Computed values

Compound & Symmetry & System & Theory & Computed E_g^dir [eV] \\
\hline
BaAg₂HfSe₄(100) surface & I222 & 10.0 Å film & DFT (LDA) & 0.545 \\